DFT results

[hybrid DFT (HSE06)] Tl2MgCl4 [C2/m, No. 12], (010) slab, 9.5 Å thick film: ionization potential = 7.22 eV
[r²SCAN+rVV10+SOC] PtCaAs [Pmc21, No. 26], Sc(Ca) center (next to 4 As and 6 Pt), substitution level 1/8 (remark: doubtful: it includes the strain energy of another functional's geometry): substitution energy = 0.10 eV
[hybrid DFT (HSE06)] Ga2In2S5Se [C2, No. 5]: calculated minimum direct band gap = 1.035 eV
[DFT (r2SCAN)] GaAl3AsP2Bi [Cm, No. 8]: E_f = -0.41 eV/atom
[PET-OMat-S (machine-learned potential)] K2H6SnO6 [R-3], neutral Sn vacancy, 60-atom cell, from the pure elements: formation energy E_f = 7.87 eV
[DFT (PBEsol)] Ni5Co [Cmmm, No. 65]: total magnetic moment per atom = 0.81 μB per atom
[DFT (r2SCAN)] SrCaNF [R3m], (11-20) surface, 7.2 Å film: ionization potential = 2.58 eV
[vdW-DF2] Zn6Ag5Au [Cmmm, No. 65], (010) slab, 13.1 Å thick film: workfunction = 4.83 eV
[hybrid DFT (HSE06)] KHCl2 [C2/m, No. 12]: volume = 31.5 Å^3/atom
[DFT (r2SCAN)] TiCu3Al2 [P63/mmc], Zn substituting for Al, 1 in 12: electronic density of states near the Fermi level (within about 0.4 eV) = 0.453 states/eV per atom
[rVV10] TeAsCl [P63mc, No. 186], two-dimensional crystal, 2-layer stack (remark: doubtful): conduction band minimum below the vacuum level = 6.96 eV
[r²SCAN+SOC] TcCs2Br4I2 [I4/mmm, No. 139] (remark: doubtful: it includes the strain energy of another functional's geometry): E_f = -1.21 eV/atom
[SevenNet-l3i5 (machine-learned potential)] CdCu2O4 [Fd-3m, No. 227]: Poisson's ratio (Hill) = 0.430
[DFT (PBEsol)] FeAgF4 [Cmcm, No. 63] (remark: not the ground state): largest atomic spin magnetic moment = 3.994 μ_B
[TM] MnCuCs2Cl6 [I4/mmm, No. 139]: total magnetic moment per atom = 0.40 μB per atom
[DFT (PBEsol)] Al3AuNiPdHf3 [P3, No. 143], H(i)⁰ center, 27-atom simulation cell, with respect to the elemental phases: formation energy E_f = -0.07 eV
[DFT (PBEsol)] Zr3Mg [R-3m, No. 166], (10-10) slab, 9.1 Å thick film: specific surface energy = 1.54 J/m²
[DFT (PBEsol)] GaCs6BAs4 [C2, No. 5]: Hill-averaged shear modulus GH = 3.92 GPa, modulus of elasticity (Hill average) = 10.72 GPa, max. Γ phonon freq. (computed cell) = 963.8 1/cm, mixing enthalpy with respect to C2/c Cs3BAs2 and C2/c Cs3GaAs2 = 8.314 meV/atom, Poisson's ratio (Hill) = 0.366, longitudinal sound speed in the polycrystalline material = 2.150 km s⁻¹
[BEEF-vdW] Sn4Ni3IrSr2 [P-4m2, No. 115]: electronic density of states near the Fermi level (within about 0.4 eV) = 0.616 states/eV per atom
[DFT-LDA] Cu2Pd6B [Fm-3m, No. 225], Li(Pd) center, substitution level 1/24 (remark: doubtful): electronic density of states near the Fermi level (within about 0.4 eV) = 0.531 states/eV per atom
[DFT (r2SCAN)] A15 PtNb3 [Pm-3n, No. 223], Lu(Pt) center, substitution level 1/8: electronic density of states near the Fermi level (within about 0.4 eV) = 0.971 states/eV per atom
[HSEsol] MoCrAs2 [Pmc21, No. 26], (010) slab, 12.5 Å thick film: calculated bandgap = 0.00 eV
[DFT-LDA] double perovskite dicesium sodium yttrium hexachloride, H(i)⁰ center, 30-atom supercell: total spin magnetic moment of the cell = 1 μ_B, largest atomic spin magnetic moment = 0.668 μ_B
[HISS+SOC] SrLaAuGe [F-43m], (110) surface, 5.3 Å film (remark: doubtful: it includes the strain energy of another functional's geometry): specific surface energy = 0.59 J/m²
[DFT-LDA] La2ScTe2S2 [I4/mmm]: electronic density of states near the Fermi level (within about 0.4 eV) = 0.495 states/eV per atom
[DFT (PBEsol)] Ag3Pt2 [R-3m, No. 166]: E_f = -0.04 eV/atom
[mBEEF] Ba2SrSeO6 [Fm-3m], (110) surface, 11.8 Å film: conduction band minimum below the vacuum level = 2.72 eV
[DFT (PBEsol)] Zn3Ag3Mg [P63/m, No. 176], (0001) slab, 9.0 Å thick film: electronic density of states near the Fermi level (within about 0.2 eV) = 0.403 states/eV per atom
[DFT (PBEsol)] SnScO2 [R-3m, No. 166], (11-20) slab, 6.4 Å thick film: calculated minimum direct band gap = 0.194 eV
[DFT (r2SCAN)] In2IrO6 [Pnnm, No. 58], v(O)⁰ center (next to 1 Ir), 36-atom supercell: max. displacement of host atoms = 0.253 Å
[PBEsol+DMFT] PdTe2 (palladium ditelluride) [P-3m1, No. 164]: largest screened d-shell local moment in the paramagnetic phase = 0.027 μ_B, instantaneous d-shell moment (maximum over sites) = 0.818 μ_B
[DFT (r2SCAN)] GaNi2Sc3 [P4/mmm, No. 123], Mn(Ni) center, substitution level 1/8: substitution energy = 1.46 eV